{"compound": "triclinic manganic fluoride (MnF3)", "space_group": "P-1, #2", "method": "r2SCAN+U", "elastic stiffness C44 [GPa]": 17.2, "elastic stiffness C55 [GPa]": 20.5, "elastic stiffness C66 [GPa]": 15.2, "elastic stiffness C14 [GPa]": -0.5, "elastic stiffness C15 [GPa]": 0.6, "elastic stiffness C16 [GPa]": -8.5}
{"compound": "monoclinic ordered In0.5Ga0.5AlO3", "space_group": "C2/c, #15", "method": "r2SCAN meta-GGA", "elastic stiffness C11 [GPa]": 228, "elastic stiffness C12 [GPa]": 71.8, "elastic stiffness C13 [GPa]": 66.0, "elastic stiffness C22 [GPa]": 188, "elastic stiffness C23 [GPa]": 105, "elastic stiffness C33 [GPa]": 232}
{"compound": "Y3MgRhIr2Sn2", "space_group": "Amm2", "method": "r2SCAN meta-GGA", "elastic stiffness C11 [GPa]": 131, "elastic stiffness C12 [GPa]": 109, "elastic stiffness C13 [GPa]": 93.9, "elastic stiffness C22 [GPa]": 144, "elastic stiffness C23 [GPa]": 83.6, "elastic stiffness C33 [GPa]": 157}
{"compound": "Mg2TiPd3", "space_group": "P4/mmm", "method": "r2SCAN meta-GGA", "elastic stiffness C11 [GPa]": 106, "elastic stiffness C12 [GPa]": 95.6, "elastic stiffness C13 [GPa]": 98.7, "elastic stiffness C33 [GPa]": 126, "elastic stiffness C44 [GPa]": 56.7, "elastic stiffness C66 [GPa]": 59.1}